An O atom (bonded to 2 In and 2 Zn; 3.08 Å from the defect) at an O vacancy with one H 2.5 Å away (charge -1; as H on metal; the missing O was bonded to 2 Ga and 1 Zn; the metals nearest to the vacant site are Ga at 1.4 Å, Zn at 1.6 Å, Ga at 2.9 Å, Ga at 3.4 Å and Zn at 3.4 Å) in amorphous In-Ga-Zn oxide (In:Ga:Zn = 2:3:1) was studied in HSE06 on r2SCAN geometries (remark: such values missed their lab check; a learned potential made the glass; metals trap two of the electrons, and in HSE06 such forms are almost never as stable as charge +1; the sign means little, as η is near 1), where its quadrupole coupling C_Q of ¹⁷O equals -1.52 MHz.
An O atom (bonded to 3 In and 1 Zn; 3.75 Å from the defect) at interstitial H (charge -1; as a hydroxyl; nearest metals Zn at 2.4 Å, Ga at 2.4 Å, In at 2.6 Å, In at 2.8 Å and Zn at 3.0 Å) in amorphous indium gallium zinc oxide with an atomic ratio of In:Ga:Zn = 2:1:3 was studied in HSE06 on r2SCAN geometries (remark: such values missed their lab check; a learned potential made the glass; metals trap two of the electrons, and in HSE06 such forms are almost never as stable as charge +1), where its quadrupole coupling C_Q of ¹⁷O equals 2.65 MHz.
Within HSE06 on r2SCAN geometries, an O atom (bonded to 1 Ga and 3 Zn; 2.65 Å from the defect) at interstitial H (charge -1; as H on metal; nearest metals Zn at 1.7 Å, Zn at 1.7 Å, Ga at 2.6 Å, Ga at 3.0 Å and Zn at 3.6 Å) in amorphous In-Ga-Zn oxide (In:Ga:Zn = 1:3:2) (remark: such values missed their lab check; a learned potential made the glass; usually not the lowest form at this charge; the sign means little, as η is near 1) is found to have a quadrupole coupling C_Q of ¹⁷O of -3.56 MHz.
Within DFT-r2SCAN, an O atom (bonded to 3 Ga; 3.12 Å from the defect) at an O vacancy holding one H (charge -1; as H on metal; the missing O was bonded to 3 Ga; nearest metals Ga at 1.8 Å, Ga at 1.8 Å, Ga at 2.5 Å, Ga at 3.4 Å and Ga at 3.7 Å) in a-GaZnO (Ga:Zn = 5:1) (remark: such values missed their lab check; a learned potential made the glass; metals trap two of the electrons) is found to have a quadrupole coupling C_Q of ¹⁷O of 6.44 MHz and a field-gradient asymmetry η of 0.22.